Computed values

[MACE-MPA-0 (machine-learned potential)] Ta5Al (space group Cmmm), +1.5% axial strain in the [010] direction: strain energy = 1.935 meV/atom, uniaxial stress (tension positive) = 2.345 GPa
[PET-MAD-S 1.6 (machine-learned potential)] kyanite (Al2SiO5), (001) plane strained biaxially by -1% (remark: doubtful: a label or description may not fit the structure that was computed): strain energy = 2.201 meV/atom, half-trace of the in-plane stress tensor (compression negative) = -3.922 GPa
[DFT (PBEsol)] thortveitite-type In2Si2O7, +2% axial strain in the [001] direction: strain energy = 2.052 meV/atom, uniaxial stress (tension positive) = 2.936 GPa
[PET-OMAD-S (machine-learned potential)] In5BAs6 (space group Pm), (001) plane strained biaxially by -1%: strain energy = 2.015 meV/atom, half-trace of the in-plane stress tensor (compression negative) = -1.248 GPa
[CHGNet 0.3.0 (machine-learned potential)] BaTa4C6 (space group P4/mmm), -1% axial strain in the [110] direction: strain energy = 0.810 meV/atom, uniaxial stress (tension positive) = -1.657 GPa
[r²SCAN+D4] CH3F2NOS (space group P-1), (100) plane strained biaxially by -1%: strain energy = 0.121 meV/atom, half-trace of the in-plane stress tensor (compression negative) = -0.172 GPa
[PET-MAD-S 1.6 (machine-learned potential)] Mo2O3 (space group R-3c), under uniaxial strain of +2% in the [11-20] direction, other dimensions fixed: strain energy = 4.563 meV/atom, uniaxial stress (tension positive) = 6.819 GPa
[CHGNet 0.3.0 (machine-learned potential)] HfTaTi2O8 (space group C2/m), +4.5% biaxial strain in the (001) plane, other dimensions held: strain energy = 63.20 meV/atom, half-trace of the in-plane stress tensor (compression negative) = 18.22 GPa
[r2SCAN meta-GGA] CuScSeTe (space group R3m), -1.5% axial strain in the [11-20] direction: strain energy = 0.910 meV/atom, uniaxial stress (tension positive) = -0.694 GPa
[DFT-LDA] Ge3Si (space group P21/m), -1% biaxial strain in the (001) plane: strain energy = 2.623 meV/atom, half-trace of the in-plane stress tensor (compression negative) = -1.960 GPa
[vdW-DF3-opt2] MgZnS2 (space group P-4m2), (001) plane strained biaxially by +0.75%: strain energy = 0.491 meV/atom, half-trace of the in-plane stress tensor (compression negative) = 0.512 GPa
[SevenNet-l3i5 (machine-learned potential)] Y4AuAsSe2 (space group P2/m), -1.6% uniaxial strain along [010]: strain energy = 0.920 meV/atom, uniaxial stress (tension positive) = -0.724 GPa
[SevenNet-l3i5 (machine-learned potential)] SrMnIrAs2 (space group F222), +0.8% axial strain in the [001] direction: strain energy = 0.270 meV/atom, uniaxial stress (tension positive) = 0.540 GPa
[PET-OMat-S (machine-learned potential)] D019 WCo3 (space group P6_3/mmc), (10-10) plane strained biaxially by +0.8%: strain energy = 2.235 meV/atom, half-trace of the in-plane stress tensor (compression negative) = 3.850 GPa
[r2SCAN meta-GGA] Ti5Al (space group Cmmm), (001) plane strained biaxially by +0.8%: strain energy = 0.657 meV/atom, half-trace of the in-plane stress tensor (compression negative) = 1.132 GPa
[SevenNet-0 (machine-learned potential)] Sn4S3Te (space group Amm2), (100)-plane biaxial strain: +1.6%, cell clamped out of plane: strain energy = 3.000 meV/atom, half-trace of the in-plane stress tensor (compression negative) = 1.019 GPa